{"formula": "Al3PO7", "sg": "#160", "xc": "GGA-PBEsol", "harmonic average of the effective mass of holes over crystal directions [m₀]": 2.776, "G_Hill [GPa]": 88.10, "modulus of elasticity (Hill average) [GPa]": 226.8, "C11 [GPa]": 285.0, "C12 [GPa]": 114.1, "C13 [GPa]": 120.2}
{"formula": "Tl2PtBr5Cl", "sg": "I4mm", "xc": "GGA-PBEsol", "remark": "doubtful", "harmonic average of the effective mass of holes over crystal directions [m₀]": 1.021}
{"formula": "SrPb4Se4S", "sg": "#71", "xc": "GAM", "harmonic average of the effective mass of holes over crystal directions [m₀]": 0.251, "mixing energy relative to SrPb4Se5 and SrPb4S5 in the Immm structure [meV atom⁻¹]": 3.366}
{"formula": "KNa5H4F2", "sg": "#65", "xc": "HSE", "harmonic average of the effective mass of holes over crystal directions [m₀]": 1.398}
{"formula": "ScAlN2", "sg": "#160", "case": "under an applied pressure of 4 GPa", "xc": "GGA-PBEsol", "remark": "doubtful", "harmonic average of the effective mass of holes over crystal directions [m₀]": 2.248}
{"formula": "Na4AuIBrCl", "sg": "#10", "xc": "r²SCAN", "remark": "doubtful", "harmonic average of the effective mass of holes over crystal directions [m₀]": 0.805}
{"formula": "Cu2ZnCdV2O8", "sg": "#12", "xc": "GGA-PBEsol", "harmonic average of the effective mass of holes over crystal directions [m₀]": 2.095, "G_Hill [GPa]": 37.86, "modulus of elasticity (Hill average) [GPa]": 103.7, "highest zone-center phonon frequency of the computed cell [cm-1]": 821.0, "mixing energy relative to CuCdVO4 and CuZnVO4 in the Cmcm structure [meV atom⁻¹]": 0.901, "Poisson's ratio (Voigt–Reuss–Hill average)": 0.369}
{"formula": "Ba3CaFe2O9", "sg": "P-3m1", "xc": "GGA-PBEsol", "remark": "not the ground state; doubtful: the gap is so narrow that the bands may be inverted", "harmonic average of the effective mass of holes over crystal directions [m₀]": 1.409}
{"formula": "Pb3S2I2", "sg": "#12", "xc": "r²SCAN", "harmonic average of the effective mass of holes over crystal directions [m₀]": 0.410}
{"formula": "NaPtO6I", "sg": "#149", "xc": "r²SCAN", "harmonic average of the effective mass of holes over crystal directions [m₀]": 3.323}
{"formula": "CaZnBr2", "sg": "#166", "xc": "GGA-PBEsol", "harmonic average of the effective mass of holes over crystal directions [m₀]": 1.132, "C11 [GPa]": 20.19, "C12 [GPa]": 4.46, "C13 [GPa]": 1.19, "C33 [GPa]": 7.27}
{"formula": "AlSnSe3", "sg": "#162", "xc": "DFT-LDA", "harmonic average of the effective mass of holes over crystal directions [m₀]": 0.612}
{"formula": "MgGe2Zn2O5", "sg": "R3m", "xc": "DFT-LDA", "remark": "doubtful: the gap is so narrow that the bands may be inverted", "harmonic average of the effective mass of holes over crystal directions [m₀]": 0.726}
{"formula": "NaInW2O8", "sg": "P-3m1", "xc": "HLE17", "remark": "doubtful", "harmonic average of the effective mass of holes over crystal directions [m₀]": 3.691}
{"formula": "Li2BaSbP", "sg": "#107", "xc": "LAK", "harmonic average of the effective mass of holes over crystal directions [m₀]": 0.394}
{"formula": "InAl4N5", "sg": "#44", "xc": "BLYP+D3", "harmonic average of the effective mass of holes over crystal directions [m₀]": 1.124}
{"formula": "Cu2ZnCl4", "sg": "#111", "xc": "AM05", "harmonic average of the effective mass of holes over crystal directions [m₀]": 1.837, "G_Hill [GPa]": 10.44, "modulus of elasticity (Hill average) [GPa]": 27.57, "C11 [GPa]": 33.86, "C12 [GPa]": 20.04}
{"formula": "CdIn2SnO6", "sg": "#148", "xc": "DFT-LDA", "remark": "doubtful", "harmonic average of the effective mass of holes over crystal directions [m₀]": 1.435}
{"formula": "Pb5CdS6", "sg": "#12", "xc": "r²SCAN", "harmonic average of the effective mass of holes over crystal directions [m₀]": 0.487}
{"formula": "Rb2ZnCl4", "sg": "I4/mmm", "xc": "DFT-LDA", "harmonic average of the effective mass of holes over crystal directions [m₀]": 0.911}
{"formula": "Mg6TeS5", "sg": "#8", "xc": "r2SCAN+D4", "remark": "doubtful", "harmonic average of the effective mass of holes over crystal directions [m₀]": 0.991}
{"formula": "LaScSe2O2", "sg": "Aea2", "xc": "HSE", "remark": "doubtful", "harmonic average of the effective mass of holes over crystal directions [m₀]": 0.471}
{"formula": "CuMg2AlS4", "sg": "#82", "xc": "GGA-PBEsol", "remark": "doubtful", "harmonic average of the effective mass of holes over crystal directions [m₀]": 0.951}
{"formula": "Cs5CuO2Te", "sg": "#123", "xc": "GGA-PBEsol", "remark": "doubtful", "harmonic average of the effective mass of holes over crystal directions [m₀]": 2.177}